Computed values

formula & system & functional & remark & isotropic C$\bar{1}$3 hyperfine parameter of the atom with the largest spin population, charge +1 [MHz] \\
\hline
C interstitial near the Al$_{2}$O$_{3}$/4H-SiC(0001) interface & 0.5 Å into the amorphous Al$_{2}$O$_{3}$ from interface 2, the C face, (000$\bar{1}$), of 4H-SiC against Al$_{2}$O$_{3}$, bonded to 1 C + 3 Si at charge +2, bonded to 2 Al + 1 C + 1 Si at charge -4 & hybrid DFT (HSE06) & one site in one model; its depth differs with its charge; this method missed its lab check & 272.3 \\